{"formula": "an O vacancy near the interface of Al2O3 on GaN(0001)", "case": "3.6 Å into the amorphous Al2O3 from interface 1, the Ga face, (0001), of GaN against Al2O3, at a site bonded to 3 Al", "xc": "r2SCAN", "remark": "one site in one model; shallow levels aren't counted; a lower structure may be missing", "stable charge with the Fermi level at the VBM of GaN [e]": 2, "stable charge with the Fermi level at the CBM of GaN [e]": 0.00}
{"formula": "N vacancy with added F near the interface of pseudomorphic Al0.25Ga0.75N on GaN(0001)", "case": "1.6 Å from the Al₀.₂₅Ga₀.₇₅N/Ga-face GaN(0001) interface (interface 1), on the GaN side", "xc": "HSE06", "remark": "one site in one model; shallow levels aren't counted", "stable charge with the Fermi level at the VBM of GaN [e]": 2, "stable charge with the Fermi level at the CBM of GaN [e]": 0.00}
{"formula": "•N≡Ga3 center near the interface of SiO₂ on GaN(11̄00)", "case": "1.0 Å deep in GaN, measured from interface 1", "xc": "TASK", "remark": "one site in one model; shallow levels aren't counted", "stable charge with the Fermi level at the VBM of GaN [e]": 0.00, "stable charge with the Fermi level at the CBM of GaN [e]": -1}